{"compound": "tetragonal NiAu8", "space_group": "I4/mmm", "method": "GGA-PBEsol", "lowest optical phonon frequency at Γ (imaginary shown as negative) [cm⁻¹]": 62.70}
{"compound": "tetragonal Zr2PdGe2", "space_group": "P4/mbm", "method": "SevenNet-l3i5 (machine-learned potential)", "lowest optical phonon frequency at Γ (imaginary shown as negative) [cm⁻¹]": 40.51}
{"compound": "VMo3", "space_group": "Fm-3m", "method": "PET-OMat-S (machine-learned potential)", "lowest optical phonon frequency at Γ (imaginary shown as negative) [cm⁻¹]": 214.9}
{"compound": "SrRhBi", "space_group": "P21/m", "method": "GGA-PBEsol", "lowest optical phonon frequency at Γ (imaginary shown as negative) [cm⁻¹]": 42.66}
{"compound": "Ba4AsSe2", "space_group": "Cmcm", "method": "MACE-MPA-0 (machine-learned potential)", "lowest optical phonon frequency at Γ (imaginary shown as negative) [cm⁻¹]": -31.16}
{"compound": "tetragonal TaRuRhGe", "space_group": "I-4m2", "method": "GGA-PBEsol", "lowest optical phonon frequency at Γ (imaginary shown as negative) [cm⁻¹]": 108.8}
{"compound": "tetragonal Zr2Ge", "space_group": "P4/nmm", "method": "PET-MAD-S 1.6 (machine-learned potential)", "lowest optical phonon frequency at Γ (imaginary shown as negative) [cm⁻¹]": 96.05}
{"compound": "Nb4WMo5", "space_group": "P4/mmm", "method": "GGA-PBEsol", "lowest optical phonon frequency at Γ (imaginary shown as negative) [cm⁻¹]": 52.21}
{"compound": "PtCu5Zn6", "space_group": "Immm", "method": "GGA-PBEsol", "lowest optical phonon frequency at Γ (imaginary shown as negative) [cm⁻¹]": 66.04}
{"compound": "hexagonal SrRhAs", "space_group": "P63/mmc", "method": "PET-OMat-S (machine-learned potential)", "lowest optical phonon frequency at Γ (imaginary shown as negative) [cm⁻¹]": 58.38}
{"compound": "tetragonal KHBr2", "space_group": "I4/mcm", "method": "GGA-PBEsol", "lowest optical phonon frequency at Γ (imaginary shown as negative) [cm⁻¹]": 37.15}
{"compound": "tetragonal Ti5MoCu2", "space_group": "I4/mmm", "method": "EAM (force field)", "lowest optical phonon frequency at Γ (imaginary shown as negative) [cm⁻¹]": 102.2}